According to PBE+D3(BJ), NbW3S7Se (space group Pm) has a shortest distance from Se to its first shell of neighbours of 2.534 Å and a longest distance from Se to its first shell of neighbours of 2.537 Å.
According to PBE+D3(BJ), Al4Se3Te3 (space group P2/m) has a shortest distance from Se to its first shell of neighbours of 2.447 Å and a longest distance from Se to its first shell of neighbours of 2.840 Å.
According to PBE+D3(BJ), Hf3ZrSe8 (space group P2/m) has a shortest distance from Se to its first shell of neighbours of 2.669 Å and a longest distance from Se to its first shell of neighbours of 2.684 Å.
According to PBE+D3(BJ), BiSbSeTe2 (space group Cm) has a shortest distance from Se to its first shell of neighbours of 2.800 Å and a longest distance from Se to its first shell of neighbours of 2.898 Å.
According to rev-vdW-DF2, Pd2Se3S (space group P2_1) has a shortest distance from Se to its first shell of neighbours of 2.272 Å and a longest distance from Se to its first shell of neighbours of 2.501 Å.
At the PBE+D3(BJ) level, Ga2S2Se (space group P-3m1) (under 1 GPa) (remark: doubtful) shows a shortest distance from Se to its first shell of neighbours of 2.307 Å and a longest distance from Se to its first shell of neighbours of 2.307 Å.
According to rev-vdW-DF2, MoTiSe3Te (space group P2_1/m) has a shortest distance from Se to its first shell of neighbours of 2.517 Å and a longest distance from Se to its first shell of neighbours of 2.578 Å.